trigonal WMoBSi (#156); DFT-PBE; N(E) within ~0.2 eV of EF: 0.670 states/eV per atom; ⟨vF⟩: 3.606 10⁵ m/s
hexagonal silver copper antimonide AgCu2Sb (#187); vdW-DF-cx; N(E) within ~0.2 eV of EF: 0.448 states/eV per atom; ⟨vF⟩: 8.584 10⁵ m/s
Pt2Si (I4/mmm); optB88-vdW; N(E) within ~0.2 eV of EF: 0.257 states/eV per atom; ⟨vF⟩: 10.42 10⁵ m/s
VTaNbC3 (I4mm), on the lattice of TiTaNbC3; DFT-PBEsol; N(E) within ~0.2 eV of EF: 0.434 states/eV per atom